r2SCAN+rVV10 gives SnCdTe2 (space group #156) (+3% equibiaxial strain in (0001)) a lattice strain Δd/d0 of the (0001) planes of -3.288 %.
PET-OMat-S+D3(BJ) (machine-learned potential) gives AgZn2InSe4 (space group I-42m) a cell volume per atom of 25.1 A^3/atom.
MACE-MPA-0 (machine-learned potential) predicts that Ti3V3C5N (space group #123) has an elastic tensor component C44 of 153.7 GPa, a Poisson's ratio (Hill) of 0.238, a polycrystalline longitudinal elastic wave velocity vl of 10.08 km s⁻¹, a transverse elastic wave velocity in the polycrystal of 5.906 km s⁻¹ and a Debye characteristic temperature from elastic data of 922.1 K.
TASK gives LuCdPO (space group #166) a harmonic average of the effective mass of holes over crystal directions of 0.431 m_e.